DFT results

| formula | case | theory | remark | energy gain per atom on clustering of isolated adatoms (positive if clustering is favorable) [eV] |
|---|---|---|---|---|
| Mo_3 cluster on OH/H-terminated Si(100)-(2×1) (one OH and one H per dimer, all OH on the same side of the dimer row) | best structure found, including reacted configurations | DFT (PBEsol) | the same calculation in r2SCAN+rVV10 missed its lab check; may include a change of the surface itself; an atom lies within the surface; includes the cost of raising sunken adatoms to the surface; it reacts with the surface, and a lower structure may well be missing | 0.18 |